Calculated properties

compound; space group; functional; result
orthorhombic Cs2 Gd1 Na1 P2; No. 72; r2SCAN+rVV10 shifted to the HSE06 gap; "index of refraction for a-polarized light (589 nm) 2.65; index of refraction for b-polarized light (589 nm) 2.70; refractive index along the c axis at 589 nm 3.07"
Ba2Zn2As2O; P63/mmc; r2SCAN shifted to the HSE06 gap; "ordinary refractive index at 589 nm 3.83; refractive index along the c axis at 589 nm 2.88"